First-principles data

Q: What does DFT-r2SCAN give for Sn3Rh in Cmce?
A: The real permittivity ε′ at 633 nm is 2.1 and the imaginary dielectric function ε_2(633 nm) is 30.